Mn<sub>6</sub>Ga<sub>2</sub>N (P4/mmm, no. 123)
functional: DFT-r2SCAN
density: 6.54 g/cm³
energy above competing phases: 17 meV/atom
cohesive energy: 3.60 eV/atom
states at Fermi level: 0.61 per eV per atom

(0001) Pt<sub>3</sub>B surface (P6<sub>3</sub>22, no. 182)
functional: DFT-r2SCAN
work function: 5.60 eV

Cs<sub>2</sub>SnP<sub>2</sub> (Ibam, no. 72)
functional: DFT-r2SCAN
net moment: 0.00 μB per atom

B2 ScAl (Pm-3m)
functional: r²SCAN+rVV10
volume: 19.0 Å³ per atom

YPS<sub>4</sub> (P-1, no. 2)
functional: G0W0 from r²SCAN (with r²SCAN's spin-orbit coupling added)
computed least direct gap by G0W0 with spin-orbit coupling: 3.69 eV
computed excess of the least direct gap over the band gap by G0W0 with spin-orbit coupling: 0.09 eV

Y4BeI5 (C2/m)
functional: DFT-r2SCAN
volume: 33.4 Å³ per atom

(001) Zn<sub>8</sub>Ta<sub>15</sub>WN<sub>32</sub> surface (Cm, no. 8)
functional: DFT-r2SCAN
surface energy: 1.45 J/m²

BaMg<sub>2</sub>Pt (Cmcm, no. 63)
functional: DFT-r2SCAN
density: 5.89 g/cm³
energy above competing phases: -13 meV/atom
cohesive energy: 3.40 eV/atom
states at Fermi level: 0.55 per eV per atom

HfZr2N3 (P-3m1)
functional: DFT-r2SCAN
density: 9.37 g/cm³
energy above competing phases: 37 meV/atom
cohesive energy: 7.29 eV/atom
states at Fermi level: 0.31 per eV per atom

(131) Ti<sub>3</sub>ON surface (C2/m, no. 12)
functional: the study of adsorption in HSE06 (starting from r²SCAN's structures)
adsorption energy of H by HSE06: -0.76 eV

Ag<sub>2</sub>HgGeS<sub>4</sub> (Pc, no. 7)
functional: r²SCAN+rVV10
bulk modulus: 59 GPa

Ti3CrPt12 (P4/mmm)
functional: DFT-r2SCAN
remark: the magnetic order is undecided
largest atomic moment: 3.40 μB
magnetisation: 0.17 T
size of the spin polarisation at Fermi level: 29 %
lead of parallel spins over the best other order: 1 meV per magnetic atom

Cd<sub>3</sub>ZnSe<sub>4</sub> (P-43m, no. 215)
functional: DFT-r2SCAN
computed band gap: 1.17 eV

Tm<sub>2</sub>Co<sub>3</sub>Os (P6<sub>3</sub>/mmc, no. 194)
functional: revTPSS
density: 13.17 g/cm³
states at Fermi level: 0.96 per eV per atom

Hg<sub>2</sub>CdZnS<sub>4</sub> (I-42m, no. 121)
functional: r²SCAN+rVV10
volume: 23.7 Å³ per atom

EuGa2Te4 (Cccm)
functional: r²SCAN+rVV10
energy of formation: -0.85 eV per atom

YPS (Pnma)
functional: DFT-r2SCAN
bulk modulus: 85 GPa

CuCd<sub>2</sub>GaSe<sub>4</sub> (I-42m, no. 121)
functional: r²SCAN+rVV10
volume: 24.8 Å³ per atom

ZnGa2GeN4 (Pmn21)
functional: DFT-r2SCAN
energy of formation: -0.50 eV per atom

SrNd2Se4 (I-42d), (312) surface
functional: r²SCAN+rVV10
surface energy: 0.87 J/m²

Sr<sub>2</sub>ZnS<sub>3</sub> (Pnma, no. 62), lithium-on-zinc substitution (LiZn)
functional: the study of a defect (r²SCAN, against HSE06's band edges, with one trapped carrier's self-interaction removed)
defect's formation energy in mid-gap, under the growth that favours it: -0.35 eV

(2-10) Ba<sub>17</sub>MnCr<sub>12</sub>S<sub>36</sub> surface (P1, no. 1)
functional: DFT-r2SCAN
remark: may be polar
surface energy: 0.64 J/m²

Zr2ZnN (P63/mmc), slab: large
functional: RPBE
remark: −1.31 eV on another face
adsorption energy of H by RPBE: -0.88 eV

NbV2P (Cmcm)
functional: r²SCAN+rVV10
density: 6.74 g/cm³
energy above competing phases: -31 meV/atom
cohesive energy: 5.85 eV/atom
states at Fermi level: 0.50 per eV per atom